Computed values

amorphous HfO2 with 6.7 OH per nm², reaction O-H* + HfCp(OMe)3 → O-Hf(OMe)3* + CpH (HfCp(OMe)3 = (cyclopentadienyl)trimethoxohafnium) at a full inhibitor layer of acetic acid (bound by AcOH + OH* → C2H3O2* + H2O; 6.7 per nm²), less one molecule per cell,, 1.19 nm² cell; optB88-vdW//r2SCAN+rVV10 (remark: not checked against measurements; a surface atom is drawn up, over an unknown barrier; an unconfirmed saddle; one patch of a glass that a learned potential made); transition-state energy (relative to the separated reactants) 0.43 eV; activation barrier (from the adsorbed state) 1.41 eV; shift of the transition-state energy by the inhibitor (inhibited less uninhibited surface, each at its best site) 2.07 eV
clean Cu(111), reaction TiBr4 → TiBr3* + Br* at a full inhibitor layer of aniline (bound by aniline → C6H6N* + ½ H2; 5.4 per nm²), less one molecule per cell,, lateral cell area: 1.48 nm²; rev-vdW-DF2//r2SCAN+rVV10 (remark: not checked against measurements; includes a rearrangement of the surface; the inhibitors move aside, over an unknown barrier); reaction energy (from the separated reactants to the adsorbed products) -0.06 eV
bare TiN(100), reaction [C2H5S]* + Mo(CO)6 → [C2H5S]Mo(CO)5* + CO at a full inhibitor layer of ethanethiol (bound by EtSH → C2H5S* + ½ H2; 5.0 per nm²), 1.78 nm² cell; rev-vdW-DF2//r2SCAN+rVV10 (remark: not checked against measurements; an unconfirmed saddle; its electronic state is in doubt; other bonds change too); activation barrier (from the adsorbed state) 1.69 eV
a-SiO2 with a surface OH coverage of 4.1 per nm², bis(ethylcyclopentadienyl)ruthenium adsorbed on a full inhibitor layer of phenol (bound by phenol + OH* → C6H5O* + H2O; 4.1 per nm²), less one molecule per cell,, lateral cell area: 1.45 nm²; r2SCAN+rVV10 (remark: not checked against measurements; one patch of a glass that a learned potential made; the slab has a lower form); molecular adsorption energy (negative if bound) -0.91 eV
clean W(110), reaction Hf(OtBu)4 → C16H35HfO4* + H* (by C-H scission; Hf(OtBu)4 = tetrakis(tert-butoxo)hafnium) at a full inhibitor layer of butanethiol (bound by BuSH → C4H9S* + ½ H2; 6.1 per nm²), less one molecule per cell,, lateral cell area: 1.48 nm²; optB88-vdW//r2SCAN+rVV10 (remark: not checked against measurements; the reference layer relaxed to a lower form); transition-state energy (relative to the separated reactants) 1.74 eV; activation barrier (from the adsorbed state) 3.08 eV; shift of the transition-state energy by the inhibitor (inhibited less uninhibited surface, each at its best site) 4.09 eV; reaction energy (from the separated reactants to the adsorbed products) 0.87 eV
clean Ru(0001), bis(hexafluoroacetylacetonato)copper adsorbed, lateral cell area: 1.57 nm²; r2SCAN+rVV10 (remark: crowded by its periodic images; the adsorbed molecule has a nearly broken bond); change in the cell's dipole moment on adsorption (positive if its positive end points outward) -0.11 e Å; change in work function on adsorption 0.08 eV; zero-point correction to the adsorption energy -0.15 eV; harmonic entropy of adsorption (250 °C, 1 bar) -266 J/(mol K)